Calculated properties

PET-OMAD-S (machine-learned potential) run on Ag4Al3In in P-6m2 finished: elastic stiffness c44 = 24.51 GPa, frequency of the highest optical mode at Γ in the computed cell = 252.7 cm^-1, E_mix (ref. AgAl and AgIn, both P-6m2) = 25.39 meV per atom, isotropic Poisson ratio (VRH) = 0.390, isotropic aggregate V_P = 3.943 km/s, transverse sound velocity v_t of the polycrystalline aggregate = 1.677 km/s
SevenNet-l3i5 (machine-learned potential) run on MgZnGe2O6 in R3 finished: elastic stiffness c44 = 47.19 GPa, isotropic Poisson ratio (VRH) = 0.309, isotropic aggregate V_P = 6.887 km/s, transverse sound velocity v_t of the polycrystalline aggregate = 3.623 km/s, Debye temperature derived from elastic moduli = 555.7 K